Simulation summary

crystal  symmetry  functional  result
RbNaTcCl₆  P3̄1c  r2SCAN+rVV10  Na quadrupolar coupling magnitude 0.965 MHz; highest nuclear quadrupole resonance frequency of sodium 0.482 MHz; principal component of the electric field gradient at the technetium site -0.29 ×10²¹ V/m²; η_Q(Tc) 0.00; Tc quadrupolar coupling magnitude 0.899 MHz; highest nuclear quadrupole resonance frequency of technetium 0.150 MHz
Ba₂Ca₂BiSbO  I4mm  r2SCAN+rVV10  Bi quadrupolar coupling magnitude 74.9 MHz; highest nuclear quadrupole resonance frequency of bismuth 12.5 MHz; principal component of the electric field gradient at the antimony site 2.77 ×10²¹ V/m²; η_Q(Sb) 0.00; Sb quadrupolar coupling magnitude 36.4 MHz; highest nuclear quadrupole resonance frequency of antimony 10.9 MHz
ZrTaV₂Ge₂  P4mm  DFT-r2SCAN  Ta quadrupolar coupling magnitude 1162 MHz; highest nuclear quadrupole resonance frequency of tantalum 249 MHz; principal component of the electric field gradient at the vanadium site 1.05 ×10²¹ V/m²; η_Q(V) 0.14; V quadrupolar coupling magnitude 1.31 MHz; highest nuclear quadrupole resonance frequency of vanadium 0.281 MHz
RbHTeOF₄  C2/c  DFT-r2SCAN  O quadrupolar coupling magnitude 8.05 MHz; highest nuclear quadrupole resonance frequency of oxygen 2.16 MHz
Ta2VSb  Ama2  DFT-r2SCAN  Sb quadrupolar coupling magnitude 32.9 MHz; highest nuclear quadrupole resonance frequency of antimony 8.95 MHz
cubic Cr₃B₇O₁₃Cl boracite  -  r2SCAN+U  Cl quadrupolar coupling magnitude 0.090 MHz; highest nuclear quadrupole resonance frequency of chlorine 0.045 MHz
MgNbRu2  P4/mmm  DFT-r2SCAN  Nb quadrupolar coupling magnitude 18.7 MHz; highest nuclear quadrupole resonance frequency of niobium 3.12 MHz; principal component of the electric field gradient at the ruthenium site -3.90 ×10²¹ V/m²; η_Q(Ru) 0.00; Ru quadrupolar coupling magnitude 43.4 MHz; highest nuclear quadrupole resonance frequency of ruthenium 13.0 MHz
TaPd₈Al₂  Immm  DFT-r2SCAN  Al quadrupolar coupling magnitude 3.75 MHz; highest nuclear quadrupole resonance frequency of aluminum 1.08 MHz
CaAlSiH  P3m1  DFT-r2SCAN  Al quadrupolar coupling magnitude 7.18 MHz; highest nuclear quadrupole resonance frequency of aluminum 2.15 MHz; principal component of the electric field gradient at the silicon site -0.54 ×10²¹ V/m²; η_Q(Si) 0.00; principal component of the electric field gradient at the hydrogen site 0.45 ×10²¹ V/m²; η_Q(H) 0.00
ScMgZn₂  P6₃/mmc  DFT-r2SCAN  Mg quadrupolar coupling magnitude 7.76 MHz; highest nuclear quadrupole resonance frequency of magnesium 2.33 MHz; principal component of the electric field gradient at the zinc site -1.28 ×10²¹ V/m²; η_Q(Zn) 0.00; Zn quadrupolar coupling magnitude 3.78 MHz; highest nuclear quadrupole resonance frequency of zinc 1.13 MHz
CaFe3Si2O8(OH)  P21/c  r2SCAN+U  H quadrupolar coupling magnitude 0.217 MHz; highest nuclear quadrupole resonance frequency of hydrogen 0.163 MHz
SrScAs  P4/nmm  r2SCAN+rVV10  Sc quadrupolar coupling magnitude 3.60 MHz; highest nuclear quadrupole resonance frequency of scandium 0.772 MHz; principal component of the electric field gradient at the arsenic site 5.22 ×10²¹ V/m²; η_Q(As) 0.00; As quadrupolar coupling magnitude 39.3 MHz; highest nuclear quadrupole resonance frequency of arsenic 19.6 MHz
Ba2Mg3In2  C2/m  DFT-r2SCAN  In quadrupolar coupling magnitude 137 MHz; highest nuclear quadrupole resonance frequency of indium 22.8 MHz
CaPd₂Al₉  I4₁/amd  DFT-r2SCAN  Pd quadrupolar coupling magnitude 28.5 MHz; highest nuclear quadrupole resonance frequency of palladium 8.21 MHz
Ti2VB4  Immm  DFT-r2SCAN  V quadrupolar coupling magnitude 4.64 MHz; highest nuclear quadrupole resonance frequency of vanadium 0.913 MHz
Li2Zn(CO3)2  R-3  DFT-r2SCAN  Zn quadrupolar coupling magnitude 4.31 MHz; highest nuclear quadrupole resonance frequency of zinc 1.29 MHz; principal component of the electric field gradient at the carbon site 3.08 ×10²¹ V/m²; η_Q(C) 0.00; principal component of the electric field gradient at the oxygen site 12.4 ×10²¹ V/m²; η_Q(O) 0.98